Computed values

At the DFT (r2SCAN) level, AcTcSi [#129] shows a D_calc of 8.25 g/cm³, an E_hull (compound itself excluded from the hull) of 1 meV atom⁻¹, an E_coh of 5.35 eV/atom and a DOS at EF of 0.70 per eV per atom.